In interstitial near the interface of noncrystalline SiO₂ on noncrystalline InGaZnO₄ (model 2), 0.6 Å deep in the amorphous SiO₂ measured from interface #1, number of O bonds 6 for charge +3 e and 6 for charge +1 e | DFT-HSE06 (remark: one site in one model; a metastable level; this method missed its lab check) | ε(+2/+1) − E_VBM, a-InGaZnO₄: 1.73 eV | thermodynamic transition level (+2/+1), energy below the conduction band minimum of amorphous InGaZnO₄: 0.89 eV | ε(+2/+1) − E_VBM, a-SiO₂: 3.17 eV | thermodynamic transition level (+2/+1), energy below the conduction band minimum of amorphous SiO₂: 4.30 eV